DFT results

The initial uptake of (1-ethyl-1,4-cyclohexadiene)(ethylbenzene)ruthenium with no inhibitor on bare Ru(0001) versus α-cristobalite SiO2(101) with 4.9 single silanols per nm² (under 10 Pa of precursor) was studied in transition-state theory on rev-vdW-DF2//r2SCAN+rVV10 (no better than guessing on published processes) (remark: this method missed its lab check on sticking probabilities; first steps on ideal surfaces, not a film's selectivity; the limits are for a further step that takes 1 s or no time; this approach missed its lab check on selectivity; uptake on Ru(0001) may be too high; uptake on hydroxylated cristobalite is rough), where its lower limit of log10 of the uptake rate on Ru(0001) over that on hydroxylated cristobalite (150 °C) equals 9.3, its lower limit of log10 of the uptake rate on Ru(0001) over that on hydroxylated cristobalite (250 °C) equals 8.7, its lower limit of log10 of the uptake rate on Ru(0001) over that on hydroxylated cristobalite (350 °C) equals 8.3, its upper limit of log10 of the uptake rate on Ru(0001) over that on hydroxylated cristobalite (150 °C) equals 16.8, its upper limit of log10 of the uptake rate on Ru(0001) over that on hydroxylated cristobalite (250 °C) equals 16.5 and its upper limit of log10 of the uptake rate on Ru(0001) over that on hydroxylated cristobalite (350 °C) equals 14.8.